DFT results

Fe4AlGaB4 [C2/m] was studied in PBEsol+DMFT, where its computed band gap E$_g$ equals 0.0 eV.
Al3 Co1 [Cmcm] was studied in HSE06 (remark: without LO-TO splitting), where its highest phonon wavenumber at q = 0 (without LO–TO splitting) equals 434 cm^-1.
chalcopyrite zinc silicon nitride (+2% biaxial (110) strain at constant perpendicular cell length) was studied in r2SCAN, where its ΔE vs. the undeformed cell equals 12.94 meV/atom and its average in-plane stress (tensile positive) equals 9.714 GPa.
Ge3 Pt1 Sr1 [I4mm] was studied in optB88-vdW, where its N(E) within ~0.2 eV of E$_F$ equals 0.355 states/eV per atom.